We ran ωB97X-D3(BJ) on the gas-phase oxidative addition WCp2 + Cl2 → WCp2Cl2 and found that its first reactant's Hirshfeld charge on tungsten is 0.20 e, its reactive chlorine–chlorine bond length in the second reactant is 1.98 angstrom, its Mayer bond order of the reactive chlorine–chlorine bond in reactant 2 is 1.10 and its Hirshfeld charge of the reacting Cl atom in the second reactant is 0 e.
We ran ωB97X-D3(BJ) on the gas-phase addition W((CH3)3CN)2(N(CH3)2)2 + SiH2Cl2 → W(SiH2ClNC(CH3)3)((CH3)3CN)(N(CH3)2)2Cl and found that its first reactant's Hirshfeld charge on tungsten is 0.65 e, its internuclear distance of the reacting Si–Cl bond in the second reactant is 2.04 angstrom, its BO_Mayer(Si–Cl) of the reacting bond in reactant 2 is 1.18 and its Hirshfeld charge of the silicon atom in the second reactant is 0.35 e.